crystal	space group	case	functional	density of states within about 0.2 eV of the Fermi energy [states/eV per atom]
CoCuSn4	P4/mmm	(101) surface, 7.2 Å film	HSE	0.354